Computed values

Task: estimate the r²SCAN on r²SCAN+rVV10 geometries result for a surface Zr atom (bonded to 6 O, and to N of the adsorbate; 1.5 Å below the adsorbate-free surface's top heavy atom) beside intact adsorbed NMe3 on surface-hydroxylated m-ZrO2(-111) (4.5 OH_br/nm²) (adsorbate coverage of 0.75 per nm²).
Answer: Bader charge of Zr (ground state) 2.65 e and Bader charge of Zr (with the core hole, counting its charge) 2.69 e